DFT results

PBEsol run on L12 zirconium trialuminide finished: bulk modulus = 109 GPa